{"formula": "LiLu₂TaO₆", "sg": "P2₁/c, no. 14", "xc": "MACE-MPA-0 (machine-learned potential)", "Voigt–Reuss–Hill shear modulus [GPa]": 61.13, "Young's modulus (Voigt–Reuss–Hill average) [GPa]": 151.9, "Poisson's ratio from the Hill-averaged bulk and shear moduli": 0.242, "longitudinal acoustic velocity (polycrystalline average) [km s⁻¹]": 4.534, "polycrystalline shear wave velocity [km s⁻¹]": 2.644, "θD from elastic constants [K]": 381.0}